Calculated properties

formula; symmetry; system; theory; remark; E_surf [J m-2]
H6RuSr2; Fm-3m, no. 225; (110) slab, d_slab = 5.3 Å; TPSS; doubtful: it includes the strain energy of another functional's geometry; 0.7
CrRbSe2; R-3m, no. 166; (11-20) slab, d_slab = 3.8 Å; r²SCAN; -; 0.3
Ti3Ru; P4/mmm; (110) surface, 6.4 Å film; HSE; doubtful: it includes the strain energy of another functional's geometry; 2.2
monoclinic AlNbO4; C2/m, no. 12; (110) slab, d_slab = 3.6 Å; rVV10; doubtful: it includes the strain energy of another functional's geometry; 0.9
Co5Pt2; C2/m; (100) surface, 8.0 Å film; MACE-MPA-0 (machine-learned potential); -; 2.5
Co3Fe2Ge; P-3m1, no. 164; (10-10) slab, d_slab = 10.3 Å; GGA-PBEsol; -; 2.6
Cu2GeSe2Te; Imm2; (010) surface, 11.9 Å film; mBEEF; doubtful: it includes the strain energy of another functional's geometry; 0.2
CoRh4; C2/m, no. 12; (001) slab, d_slab = 5.6 Å; GGA-PBEsol; -; 2.8
ReO3; P6/mmm; (10-10) surface, 9.3 Å film; r²SCAN; -; 1.1
Ge3LaY; Cmcm, no. 63; (001) slab, d_slab = 6.0 Å; HSE; doubtful: it includes the strain energy of another functional's geometry; 1.0
In5N2P2Sb; I-4m2, no. 119; (100) slab, d_slab = 7.8 Å; HISS; doubtful: it includes the strain energy of another functional's geometry; 0.5
NiPSc; Pnma, no. 62; (010) slab, d_slab = 5.6 Å; vdW-DF3-opt2; doubtful: it includes the strain energy of another functional's geometry; 2.2